Nb₂Ru (I4/mmm); DFT (PBEsol) (remark: without LO-TO splitting); highest zone-center phonon frequency 247 cm⁻¹
AgCu₂Sn₄ (R-3m); PET-MAD-S 1.6 (machine-learned potential) (remark: without LO-TO splitting); highest zone-center phonon frequency 168 cm⁻¹
BaCrO₄ (Cmcm); DFT (PBEsol) (remark: without LO-TO splitting); highest zone-center phonon frequency 932 cm⁻¹
V5Ni (Cmmm); MACE-MPA-0 (machine-learned potential) (remark: without LO-TO splitting); highest zone-center phonon frequency 252 cm⁻¹
GaAl₂C (P6₃/mmc); DFT (PBEsol) (remark: without LO-TO splitting); highest zone-center phonon frequency 614 cm⁻¹
BaCuSbTe3 (P21/m); SevenNet-0 (machine-learned potential) (remark: without LO-TO splitting); highest zone-center phonon frequency 141 cm⁻¹
Sc₆In₂O (Fm-3m); DFT (PBEsol) (remark: without LO-TO splitting); highest zone-center phonon frequency 425 cm⁻¹
BaMgAsH (P3m1); DFT (PBEsol) (remark: without LO-TO splitting); highest zone-center phonon frequency 848 cm⁻¹
CuNb₂Se₆ (C2/m); rVV10 (remark: without LO-TO splitting); highest zone-center phonon frequency 272 cm⁻¹
Hf₂Zr₇ (P-62m); DFT (PBEsol) (remark: without LO-TO splitting); highest zone-center phonon frequency 162 cm⁻¹
LiMgCl₂Br (P2₁/m); rVV10 (remark: without LO-TO splitting); highest zone-center phonon frequency 350 cm⁻¹
WRu₃ (I4/mmm); DFT (PBEsol) (remark: without LO-TO splitting); highest zone-center phonon frequency 220 cm⁻¹
BaCaBiBr (R-3m); PET-MAD-S 1.6 (machine-learned potential) (remark: without LO-TO splitting); highest zone-center phonon frequency 178 cm⁻¹
CaLa2Ru (C2/m); DFT (PBEsol) (remark: without LO-TO splitting); highest zone-center phonon frequency 181 cm⁻¹
TiWCr₂N₂ (P4mm); DFT (PBEsol) (remark: without LO-TO splitting); highest zone-center phonon frequency 624 cm⁻¹
Co₂AlSi (Fm-3m); PET-OMat-S (machine-learned potential) (remark: without LO-TO splitting); highest zone-center phonon frequency 352 cm⁻¹